Computed values

We ran GGA-PBEsol on orthorhombic Zr$_2$Ca$_2$SrO$_7$ (Cmc2$_1$, no. 36) (compare: mixture) and found that its volume V from the PBE functional revised for solids (PBEsol) is 13.70 Å³ per atom and its PBEsol formation enthalpy ΔH$_f$ at 0 K is -3.306 eV per atom.

We ran HSE06 hybrid DFT on TlCuAu2S2 (P-31m) and found that its calculated direct band gap is 1.86 eV, its ρ is 7.54 g/cm^3 and its energy relative to competing phases is 20 meV/atom.